Calculated properties

La₄Au₃Al [Pmm2, orthorhombic] was studied in r2SCAN meta-GGA, where its NN Au–Al separation equals 2.94 Å, its shortest Au–Au bond length equals 3.08 Å, its NN La–Au separation equals 3.17 Å and its NN La–Al separation equals 3.22 Å.

SrAgNiF6 [P21/c] was studied in r2SCAN+U, where its NN Ni–F separation equals 1.94 Å, its NN Ag–F separation equals 2.11 Å and its NN Sr–F separation equals 2.41 Å.

SrGeF [R3̄m, rhombohedral] was studied in r2SCAN meta-GGA, where its NN Sr–F separation equals 2.50 Å and its shortest Ge–Ge bond length equals 2.57 Å.

TaW2Si6 [C222] was studied in r2SCAN meta-GGA, where its shortest Si–Si bond length equals 2.53 Å, its NN W–Si separation equals 2.55 Å and its NN Ta–Si separation equals 2.58 Å.

Within r2SCAN meta-GGA, Na2BePH [P21/m] is found to have a NN Be–H separation of 1.47 Å, a NN Be–P separation of 2.10 Å and a NN Na–H separation of 2.26 Å.

Within r2SCAN meta-GGA, La₇Sn₃N₂ [Cmmm, orthorhombic] is found to have a NN La–N separation of 2.50 Å and a NN La–Sn separation of 3.38 Å.

Within r2SCAN meta-GGA, SrPd8Ga4 [I4/mmm] is found to have a NN Pd–Ga separation of 2.59 Å and a NN Sr–Pd separation of 3.03 Å.

Y₄NiPd₃ [Pm, monoclinic] was studied in r2SCAN meta-GGA, where its NN Ni–Pd separation equals 2.78 Å, its shortest Pd–Pd bond length equals 2.87 Å, its NN Y–Pd separation equals 2.88 Å and its NN Y–Ni separation equals 2.90 Å.

Within r2SCAN meta-GGA, FePtSb₄ [P2/m, monoclinic] is found to have a NN Fe–Sb separation of 2.53 Å and a NN Pt–Sb separation of 2.68 Å.

Within r2SCAN meta-GGA, La₂CuSi [Amm2, orthorhombic] is found to have a NN Cu–Si separation of 2.49 Å, a NN La–Cu separation of 3.09 Å and a NN La–Si separation of 3.15 Å.

K2BiF5 [Pnma] was studied in r2SCAN meta-GGA, where its NN Bi–F separation equals 2.20 Å and its NN K–F separation equals 2.69 Å.

La₂Cu₂Al [P4/mbm, tetragonal] was studied in r2SCAN meta-GGA, where its shortest Cu–Cu bond length equals 2.53 Å, its NN La–Cu separation equals 2.93 Å and its NN Cu–Al separation equals 3.05 Å.

C17H13N3O2S [P-1] was studied in r2SCAN+rVV10, where its NN H–O separation equals 1.05 Å, its NN C–H separation equals 1.08 Å, its NN C–O separation equals 1.22 Å, its NN C–N separation equals 1.33 Å, its shortest C–C bond length equals 1.38 Å and its NN C–S separation equals 1.75 Å.

Within r2SCAN meta-GGA, LaNb₂Ge₂ [I4/mmm, tetragonal] is found to have a shortest Ge–Ge bond length of 2.63 Å, a NN Nb–Ge separation of 2.70 Å and a NN La–Ge separation of 3.21 Å.

Ti₂VTe₄ [Cm, monoclinic] was studied in r2SCAN meta-GGA, where its NN Ti–Te separation equals 2.69 Å and its NN V–Te separation equals 2.75 Å.

Within r2SCAN meta-GGA, TiNbGe₂As₂ [P4mm, tetragonal] is found to have a shortest Ge–Ge bond length of 2.52 Å, a NN Ti–As separation of 2.69 Å and a NN Nb–As separation of 2.73 Å.

Within r2SCAN meta-GGA, Hf₃Nb₃Al₂ [Pmmm, orthorhombic] is found to have a shortest Nb–Nb bond length of 2.83 Å, a NN Hf–Al separation of 2.85 Å and a NN Hf–Nb separation of 2.90 Å.

WMo₂Al [P4₂/mmc, tetragonal] was studied in r2SCAN meta-GGA, where its shortest Mo–Mo bond length equals 2.46 Å, its shortest W–W bond length equals 2.50 Å and its NN Mo–Al separation equals 2.76 Å.

Within r2SCAN meta-GGA, Mo2Rh9Cu [P4/mmm] is found to have a NN Mo–Rh separation of 2.61 Å, a shortest Rh–Rh bond length of 2.68 Å and a NN Rh–Cu separation of 2.70 Å.

Within r2SCAN+rVV10, HgBi2 [C2/c] is found to have a NN Hg–Bi separation of 3.02 Å.

Ag3Au4In2 [C2/m] was studied in r2SCAN meta-GGA, where its shortest Ag–Ag bond length equals 2.90 Å, its NN Ag–Au separation equals 2.91 Å, its shortest Au–Au bond length equals 2.91 Å and its NN Au–In separation equals 2.92 Å.

La₄Pd₁₂Ga [Im3̄m, cubic] was studied in r2SCAN meta-GGA, where its NN Pd–Ga separation equals 2.48 Å, its shortest Pd–Pd bond length equals 2.82 Å and its NN La–Pd separation equals 3.04 Å.

CsBiGeCl₆ [P312, trigonal] was studied in r2SCAN+rVV10, where its NN Ge–Cl separation equals 2.67 Å, its NN Bi–Cl separation equals 2.72 Å and its NN Cs–Cl separation equals 3.43 Å.

Within r2SCAN meta-GGA, Co4CuGa5 [P4/mmm] is found to have a NN Co–Ga separation of 2.47 Å and a NN Cu–Ga separation of 2.58 Å.